Simulation summary

Formula & Space group & System & Method & Remark & Isotropic ¹⁷⁷Hf hyperfine coupling a [MHz] & Axial ¹⁷⁷Hf hyperfine coupling b (A∥ = a + 2b) [MHz] \\
\hline
monoclinic HfO$_2$ & P2$_1$/c & Ca–Ta complex ($\mathrm{Ca_{Hf}}$–$\mathrm{Ta_{Hf}}$), charge 0, spin 1/2, about C1 symmetry, nucleus: Hf with 7 O at 2.02 to 2.36 Å, 2.04 Å from the atom with the most spin & DD-PBE0 on HSE06 geometries & this charge is never the stable one; the isotropic part lacks core polarization & -25.5 & -1.05 \\